Relaxed structures from a DFT study of the gas-phase oxidative addition Ru(CO)3 + CH3CH2I → Ru(C2H5)I(CO)3

They can include metastable forms and fragments. Learned potentials proposed many of the starting structures.

A free molecule (5 C, 5 H, 1 I, 3 O and 1 Ru atoms, singlet), relaxed in ωB97X-D3(BJ):
15
pbc="F F F"
Ru -0.076 -0.36 0.477
C -0.347 0.498 -1.414
H 0.199 0.052 -2.254
H -1.396 0.692 -1.656
C 0.36 1.609 -0.715
H 0.649 1.349 0.418
H -0.255 2.5 -0.525
H 1.35 1.867 -1.114
C 1.532 -1.178 -0.113
O 2.484 -1.685 -0.482
C -1.091 -1.928 0.201
O -1.716 -2.857 0.002
C 0.26 -0.604 2.417
O 0.435 -0.735 3.53
I -2.389 0.779 1.229
